DFT results

Task: estimate the r2SCAN+rVV10 result for polar orthorhombic (Pca21) ZrO2 with Sc on 6.25% of the cation sites and compensating vacancies on 1.56% of the O sites ((111) film at +3% biaxial strain, one quasi-random Zr30Sc2O63 cell) (remark: the polar phase is strongly distorted).
Answer: Z*(Sc), mean 3.95 e, Z*(Zr), mean 5.34 e and Z*(O), mean -2.67 e

Q: What does r2SCAN+rVV10 give for monoclinic (P21/c) Hf0.5Zr0.5O2 with Sc on 6.25% of the cation sites and compensating vacancies on 1.56% of the O sites (clamped to the polar phase's (111) plane at +2% biaxial strain, in its own lowest orientation, one quasi-random Hf15Zr15Sc2O63 cell)?
A: The Z*(Sc), mean is 3.90 e, the Z*(Hf), mean is 5.17 e, the Z*(Zr), mean is 5.25 e and the Z*(O), mean is -2.60 e.

Task: estimate the r2SCAN+rVV10 result for Sc-doped tetragonal (P42/nmc) HfO₂ with Sc on 12.5% of cation sites and compensating vacancies on 3.12% of O sites (epitaxial constraint: polar phase (001), biaxial strain -2%, orientation of lowest energy for this phase, 1 SQS, Hf₂₈Sc₄O₆₂) (remark: the tetragonal cell is distorted, and is tetragonal only on average).
Answer: Z*(Sc), mean 3.90 e, Z*(Hf), mean 5.22 e and Z*(O), mean -2.61 e

Task: estimate the r2SCAN+rVV10 result for Sc-doped tetragonal (P42/nmc) HfO₂ with Sc on 6.25% of cation sites and compensating vacancies on 1.56% of O sites (epitaxial constraint: polar phase (001), biaxial strain -2%, orientation of lowest energy for this phase, 1 SQS, Hf₃₀Sc₂O₆₃).
Answer: Z*(Sc), mean 3.96 e, Z*(Hf), mean 5.28 e and Z*(O), mean -2.64 e